At the PBEsol level, Ga2Co2Ir2FeHf (#115) shows an electronic DOS in a window of about ±0.4 eV centered on the Fermi energy of 0.540 states/eV per atom, a spin polarisation in the vicinity of the Fermi level of -39.04 % and a highest spin moment of any atom of 2.683 μB.
According to MS-PBEl, P_Se (site 2 of 2) in Pb8SSe6Te (#65) (1 in 12) has a calculated widest DOS gap near the Fermi level E_F of 0.311 eV and a calculated E_gap (HOMO-LUMO) of 0.000 eV.
According to HSE06, neutral W_Pd (site 3 of 5) in Pd14MnW (#123) (32-atom cell) has an electronic DOS in a window of about ±0.4 eV centered on the Fermi energy of 0.505 states/eV per atom, a spin polarisation in the vicinity of the Fermi level of -4.59 %, a net μ_spin per cell of 8.486 μB and a highest spin moment of any atom of 4.467 μB.
At the HSE06+D3(BJ) level, Cl_Se in MoSSe (#58) (1 in 8) shows a calculated E_gap (HOMO-LUMO) of 0.000 eV.